orthorhombic HfTaTi2N4 [No. 47] by PBEsol+DMFT => largest paramagnetic-state d-shell local moment at long times 0.140 Bohr magnetons, maximum short-time (τ = 0) d-shell moment 1.462 Bohr magnetons, quasiparticle mass enhancement 1.170
hexagonal YRh3Ga2 [No. 191] by PBEsol+DMFT => largest paramagnetic-state d-shell local moment at long times 0.047 Bohr magnetons, maximum short-time (τ = 0) d-shell moment 1.182 Bohr magnetons, quasiparticle mass enhancement 1.086
trigonal SrRuNiO6 [No. 149] by PBEsol+DMFT => largest paramagnetic-state d-shell local moment at long times 1.393 Bohr magnetons, maximum short-time (τ = 0) d-shell moment 2.073 Bohr magnetons
tetragonal YTiC [No. 129] by PBEsol+DMFT => largest paramagnetic-state d-shell local moment at long times 0.208 Bohr magnetons, maximum short-time (τ = 0) d-shell moment 1.562 Bohr magnetons, quasiparticle mass enhancement 1.204
body-centered cubic Nb by PBEsol+DMFT => largest paramagnetic-state d-shell local moment at long times 0.142 Bohr magnetons, maximum short-time (τ = 0) d-shell moment 1.746 Bohr magnetons, quasiparticle mass enhancement 1.128
SrCo2GeP [I4mm] by PBEsol+DMFT => largest paramagnetic-state d-shell local moment at long times 0.136 Bohr magnetons, maximum short-time (τ = 0) d-shell moment 1.390 Bohr magnetons, quasiparticle mass enhancement 1.239
IrRuNi2Si2 [P4mm] by PBEsol+DMFT => largest paramagnetic-state d-shell local moment at long times 0.357 Bohr magnetons, maximum short-time (τ = 0) d-shell moment 1.492 Bohr magnetons, quasiparticle mass enhancement 1.321
monoclinic Sc5Nb2O12 [No. 12] by PBEsol+DMFT => largest paramagnetic-state d-shell local moment at long times 0.032 Bohr magnetons, maximum short-time (τ = 0) d-shell moment 1.411 Bohr magnetons, quasiparticle mass enhancement 1.105